{"compound": "rhombohedral Al₂Ga₂Sc₃N₇", "space_group": "#160", "system": "-1.2% strain applied along the [11-20] axis", "method": "r2SCAN+D3(BJ)-ATM", "calculated band gap [eV]": 1.08}
{"compound": "Mn7CuO8", "space_group": "P4/mmm", "system": "on the lattice of Mg7CuO8", "method": "r2SCAN meta-GGA", "bulk modulus [GPa]": 230}
{"compound": "tetragonal Cr₂Ti₂N₃", "space_group": "#139", "method": "DFT (PBEsol)", "formation energy [eV/atom]": -1.25}
{"compound": "Cu2HgSiSeTe3", "space_group": "Cm", "method": "SevenNet-0 (machine-learned potential)", "remark": "without LO-TO splitting", "highest zone-center phonon frequency [cm-1]": 353}
{"compound": "tetragonal InFe₅", "space_group": "#123", "method": "DFT (PBEsol)", "remark": "doubtful", "net magnetic moment [μB/atom]": 1.80}
{"compound": "monoclinic PbSnPd₆Cd₄", "space_group": "#12", "method": "SOGGA11", "density of states within about 0.4 eV of the Fermi level [states/eV per atom]": 0.388}
{"compound": "chalcopyrite CdGeAs₂", "lab value": "formation enthalpy -64.8 kJ/mol", "method": "DFT-LDA", "formation energy [eV/atom]": -0.05}
{"compound": "trigonal Pt₃Ti₂ZrSi₃", "space_group": "#156", "system": "(0001) biaxial strain, ε = -1%", "method": "HSE06 hybrid DFT", "volume [Å³/atom]": 17.2}
{"compound": "monoclinic Ta₂Se₃", "space_group": "#11", "system": "(001) biaxial strain, ε = -3%", "method": "HSE06 hybrid DFT", "volume [Å³/atom]": 19.2}
{"compound": "orthorhombic NbTa₂ZrHfC₅", "space_group": "#44", "system": "(001) biaxial strain, ε = -3%", "method": "r2SCAN meta-GGA", "longest distance from Ta to its first shell of neighbours [Å]": 2.241, "strain normal to the (001) plane [%]": 1.774}
{"compound": "Ge4SnSTe4", "space_group": "R-3m", "system": "at 2 GPa", "method": "r2SCAN meta-GGA", "lattice constant a [Å]": 4.148, "lattice constant c [Å]": 50.76, "density [g/cm³]": 6.269, "mean distance to the nearest neighbour [Å]": 2.901, "shortest distance from Te to its first shell of neighbours [Å]": 2.942, "longest distance from Te to its first shell of neighbours [Å]": 3.098}
{"compound": "orthorhombic Ti₅Ru₆W", "space_group": "#65", "method": "r2SCAN meta-GGA", "lattice constant a [Å]": 4.343, "lattice constant b [Å]": 13.03, "lattice constant c [Å]": 6.138, "density [g/cm³]": 9.849, "mean distance to the nearest neighbour [Å]": 2.655}
{"compound": "monoclinic AlTlHg₂Cl₄", "space_group": "#8", "method": "DFT-LDA", "mean electron effective mass [m_e]": 0.68}
{"compound": "Co4Ga3Al", "space_group": "R-3m", "method": "MACE-MPA-0 (machine-learned potential)", "lowest optical phonon at the zone centre (negative if imaginary) [cm⁻¹]": 124.9}
{"compound": "hexagonal AlNiCe", "space_group": "#189", "system": "with the lattice vectors of CeNiCd", "method": "SG4", "calculated band gap [eV]": 0.00}
{"compound": "Fe3Co4Sn", "space_group": "P4/mmm", "system": "on the lattice of Fe3Co4Ge", "method": "DFT (PBEsol)", "net magnetic moment [μB/atom]": 1.71}